Simulation summary

Compound, Symmetry, Case, Theory, Remark, Result
S_N at an interfacial N dangling bond with three Ga back-bonds in SiO2 on the polar faces of Al0.25Ga0.75N, -, "interface 2 (SiO2 on N-polar Al0.25Ga0.75N(000-1)), 1.1 Å into the Al0.25Ga0.75N", HISS, one site in one model; a metastable level in HSE06; the same calculation in HSE06 missed its lab check, "Et − Ev (+1/0), Al0.25Ga0.75N 1.04 eV"
4H-silicon carbide, -, "calcium on the silicon site, 4H polytype, charge +1, spin 3/2, on the quasi-cubic site of Si, about Cs symmetry, nucleus: Si with 4 C at 1.86 to 1.89 Å, 1.86 Å from the atom with the most spin, mean of 6 alike", r2SCAN on HSE06 geometries, a state with opposed spins is lower; the ground state is unsure, N↑ − N↓ in the atom's Voronoi cell -0.001 electrons
rutile germania, P42/mnm, "osmium on the germanium site, q = 0, S = 1, near-D2h (mmm) point group", HSE06 hybrid DFT, -, total spin population on the Ge atoms 0.01 electrons; total spin population on the O atoms 0.54 electrons; total spin population on the Os atoms 1.45 electrons
a-InGaZnO4 (6.9 OH/nm²), -, "loss peak (mostly the O-H stretch of hydrogen-bonded OH bonded to two Zn) in the infrared difference spectrum (after less before, reacting groups only, field normal to the surface, 20 cm-1 line width) of the step O-AlCl2* + H2O → O-AlCl(OH)* + HCl (earlier: AlCl3 monomer binds at O-H and loses Cl as HCl), simulation cell of 1.2 nm²", r2SCAN+rVV10, "such values missed their lab check in r2SCAN+rVV10; one small patch, and a learned potential made the glass; noisy force constants; the product may have lower forms", harmonic frequency 3651 cm-1
amorphous In-Ga oxide (In:Ga = 2:1), -, nearest metal to an H on metal at an O vacancy holding one H (charge -1; with two electrons trapped on metals), HSE06 ΔSCF on r2SCAN geometries, "not checked against measurements; a learned potential made the glass; without the cell's charged background, about 0.2 eV higher per unit of positive charge; most sites may ionize in a larger cell; some sites aren't minima in HSE06; some sites include a lasting rearrangement of the glass; most sites are probably less stable than at charge +1", "Ga 2p binding energy minus its mean value in the defect-free film (averaged over 15 Ga sites) -0.24 eV; Ga 2p XPS binding-energy shift from the element's average in the defect-free film (lowest of 15 sites occupied by Ga) -0.64 eV; Ga 2p binding energy minus its mean over Ga atoms in the defect-free film, highest of 15 sites where the atom in question is Ga 0.51 eV; average Ga 2p BE shift for the 5 sites with 3 O and 1 H nearest neighbors (vs. the Ga mean in the defect-free film) -0.36 eV; average Ga 2p BE shift for the 8 sites with 4 O and 1 H nearest neighbors (vs. the Ga mean in the defect-free film) -0.13 eV"
Al(CH3)2 on Al-terminated RuAl(100) with 14.9 F atoms per nm² preadsorbed, -, A = 1.07 nm², RPBE//rev-vdW-DF2, the same calculation in rev-vdW-DF2 missed its lab check on clean surfaces; the surface itself rearranges, "formation energy relative to Al(s), CH4(g) and H2(g) -0.34 eV"
single Y interstitial in a-C:H with 36% H content, -, Fermi level at the middle of the band gap, r2SCAN+rVV10 on r2SCAN geometries, "not checked against measurements; the glass is a bond-switching model; the cell was lower at charge 0, which isn't counted; an electronic state is unsure", q of the most stable charge state 1 e
gaseous Sc(tBu)Cl2, -, name: (tert-butyl)dichloroscandium, binary-encounter-Bethe (BEB) theory on Hartree-Fock orbitals with an ωB97M-V threshold, not checked against measurements, total electron-impact ionization cross section Q_ion(10 eV) 0.282 Å²; total electron-impact ionization cross section Q_ion(12 eV) 0.633 Å²; total electron-impact ionization cross section Q_ion(15 eV) 2.65 Å²; total electron-impact ionization cross section Q_ion(20 eV) 7.28 Å²; total electron-impact ionization cross section Q_ion(30 eV) 13.7 Å²; total electron-impact ionization cross section Q_ion(50 eV) 18.9 Å²
GaN (gallium nitride), -, "defect pair of magnesium on the gallium site and lithium on the gallium site, net magnetization 2 μB (q = +1), 1 μB (q = 0)", DD-r2SCAN, the same atoms are lower as another defect; such values missed their lab check, "vertical emission energy for radiative electron capture at charge state +1 1.82 eV; vertical valence-band-to-defect transition energy, initial charge +1 1.87 eV"
aqueous [Ag(C2H3O2)2]⁻, -, "linear, singlet, ligand bound by 2 carboxyl O; ligand, in any protonation state: acetate", B3LYP-D4/C-PCM with no outer waters, -, E_ZPE 260.9 kJ mol⁻¹; coordination number of Ag 2
a shorted capacitor of polar (Pca21) Hf0.5Zr0.5O2 (111) between Ru(0001) electrodes, -, "6 cation planes thick, ordered alloy, hcp Ru strained to fit the film, abrupt single-domain model, polarization counted from cubic fluorite, with Pt in place of the metal of the electrode's first plane at its top interface", TASK on r2SCAN+rVV10 geometries, not checked against measurements, ferroelectric modulation of the two-interface mean electron barrier (P↑ minus P↓) -0.27 eV
SiH3 adsorbed on Si-terminated CoSi2(111) precovered with 5.4 CH3 per nm², -, 1.12 nm² cell, rev-vdW-DF2, the surface itself rearranges, "q_Bader(ads) -0.20 e; work function change upon adsorption, ΔΦ -0.04 eV; highest-frequency harmonic mode of the adsorbate 2105 cm-1"
O on N's site with added H near the interface of Si3N4 on the polar faces of Al0.25Ga0.75N, -, "4.1 Å inside Al0.25Ga0.75N from interface 1, where its (0001) metal face meets Si3N4", r2SCAN meta-GGA, one site in one model; the passivant doesn't stay bonded at the defect; this method missed its lab check, "gallium-hydrogen bond length, charge state 0 1.523 angstrom; harmonic Ga–H stretching wavenumber in charge state 0 2189 cm-1; anharmonically corrected Ga-H stretching frequency, q = 0 2169 cm-1; Ga-D stretch frequency in the harmonic approximation, charge state 0 1559 cm-1; anharmonic Ga-D stretching frequency, charge state 0 1549 cm-1"
NbF5 on Si-terminated NbSi2(10-12) with 16.9 Nb atoms per nm² preadsorbed, -, A = 1.53 nm², r2SCAN+rVV10//rev-vdW-DF2, the same calculation in rev-vdW-DF2 missed its lab check on clean surfaces; the surface itself rearranges; an adsorbed state may be short-lived; it may split as it lands; a ligand has nearly left the adsorbed molecule; the layer has a lower arrangement that the search missed; the layer is metastable, "change in adsorbate binding energy from the clean surface (positive = weakened, negative = strengthened) -4.83 eV"
α-cristobalite SiO2(101) slab with a surface F density of 4.9 atoms/nm², -, "C atom (bonded to 3 H and N; one of 8 alike) of intact adsorbed Sn(NMe2)4, adsorbate coverage of 0.61 per nm²", r2SCAN ΔSCF on r2SCAN+rVV10 geometries, "its lab check passed, but had no case like this", "EB(C 1s) (adsorbate-free surface E_vac = 0, calibrated to one experimental line) 291.78 eV"
GaAs (gallium arsenide), -, "defect pair of a vacant gallium site and beryllium on the gallium site, spin magnetic moments of 0 and 1 μB in charge states 0 and -1, respectively, metastable in charge state -1", HSE06 + one-dimensional multiphonon theory, "the same atoms are lower as another defect; the spin is unsure; may be a broken-symmetry spin state; from an extrapolated curve; near or past the s-wave limit, so it only shows fast capture; such values missed their lab check badly, and real capture can be far faster", "direct NMP hole capture cross section, 300 K, charge state -1 1.6e-13 cm²; direct NMP hole capture cross section, 150 K, charge state -1 1.4e-13 cm²; direct NMP hole capture cross section, 450 K, charge state -1 1.4e-13 cm²; Cp (300 K, direct multiphonon capture, defect charge q = -1 before capture) 2.4e-06 cm³/s; activation energy of the hole capture cross section near 300 K for charge state -1 0.00 eV"